Computed values

compound & symmetry & functional & remark & frequency of the highest optical mode at Γ in the computed cell [cm⁻¹] \\
\hline
AlCoRhNi & Pmmm & r2SCAN & doubtful & 362.9 \\
SiO2 & Ama2 & r2SCAN & - & 1211 \\